First-principles data

CaPb2Br6 (No. 166) / r²SCAN+rVV10 / formation energy: -1.65 eV/atom
Zn2GeSiP4 (No. 82) / TASK / calculated smallest direct gap: 2.150 eV
Li4Sn2S5O (No. 8) / PBEsol / electron effective mass: 0.30 m_e
TlCdCrF6 (No. 149) / HSE06 (remark: doubtful: it includes the strain energy of another functional's geometry) / formation energy: -2.56 eV/atom
YRu4Si6 (No. 121), -4.5% uniaxial deformation along [110], cell otherwise fixed / r2SCAN / calculated band gap: 0.00 eV
ThSi2-type yttrium disilicide, +1% biaxial (110) strain at constant perpendicular cell length / LDA / density of states within about 0.2 eV of the Fermi level: 0.389 states/eV per atom / energy relative to the unstrained cell: 2.503 meV/atom / mean in-plane stress, positive in tension: 2.219 GPa
CaCo3CuB (No. 191) / SevenNet-0 (machine-learned potential) / shear modulus (Hill average): 48.80 GPa / Young's modulus (Hill average): 130.9 GPa / elastic constant C11: 182.8 GPa / elastic constant C12: 94.84 GPa / elastic constant C13: 113.1 GPa / elastic constant C33: 247.9 GPa
SrMnTeO6 (P312) / SevenNet-l3i5 (machine-learned potential) / volume: 14.0 Å³/atom